Within vdW-DF-cx, Cs2TlIrCl6 (space group Fm-3m) is found to have an average volume per atom of 29.2 A^3/atom.
Within LDA, Zr4MgSiC2 (space group P-6m2) (remark: doubtful: it includes the strain energy of another functional's geometry) is found to have a ΔEf of -0.68 eV/atom.
Within r2SCAN+D3(BJ), 1T-titanium disulfide (+3.38% shear strain between [11-20] and [1-100]) (remark: without LO-TO splitting) is found to have a top zone-centre optical mode of 380 1/cm.
At6 Cs4 K1 Na1 (space group C2/m, #12) was studied in LDA, where its average volume per atom equals 49.4 A^3/atom.